When Hf1 S1 Te1 (C2/m) is calculated with rev-vdW-DF2 (remark: doubtful: it includes the strain energy of another functional's geometry), the formation energy from the elements is -1.24 eV per atom.